GGA-PBEsol run on stannite Cu2HgGeS4 (space group I-42m), +1.12% shear strain between [001] and [110] (remark: without LO-TO splitting) finished: highest phonon wavenumber at q = 0 (without LO–TO splitting) = 367 cm-1
r²SCAN run on GaGeAs (space group R-3m) finished: average volume per atom = 23.0 Å³ per atom
rMS-RPBEl run on Cs2SeF2BrCl3 (space group Fmm2) (remark: doubtful: the cell and its end members may not have kept one structure) finished: mixing enthalpy with respect to I4/mmm Cs2SeF2Cl4 and I4/mmm Cs2SeF2Br4 = 1.740 meV/atom
Stillinger-Weber (force field) run on HgZn2SeTe2 (space group P3m1) finished: bulk modulus B0 = 56 GPa
PET-OMAD-S+D3(BJ) (machine-learned potential) run on GaBP2 (space group P3m1) finished: average volume per atom = 15.1 Å³ per atom
HSE run on Ta3IrGa5 (space group P-62m) finished: theoretical electronic band gap = 0.00 eV
PET-OMAD-S (machine-learned potential) run on BaScAu2Ga2 (space group P-3m1) finished: lowest optical phonon frequency at Γ (imaginary shown as negative) = 59.02 cm-1
HSEsol run on ZrRu2Si (space group Fm-3m), on the lattice of TiRu2Si finished: theoretical electronic band gap = 0.88 eV